Calculated properties

## InGaZnO4 quenched into the amorphous state at 270 K ps⁻¹, H atom (of a hydroxyl; nearest O at 0.978 and 1.86 Å; its O has Zn at 2.03 Å (which has 4 O), In at 2.21 Å (6 O), In at 2.62 Å (6 O)) at an O vacancy holding two H (charge +2; as one H on metal and a hydroxyl; the missing O was bonded to 1 In, 1 Ga and 2 Zn; nearest metals Ga at 1.8 Å, Zn at 2.1 Å, In at 2.3 Å, Zn at 2.5 Å and Zn at 3.3 Å)
r2SCAN results
remark: such values missed their lab check, which had only other elements; a learned potential made the glass
²H C_Q: 0.256 MHz
electric-field-gradient (EFG) asymmetry η: 0.06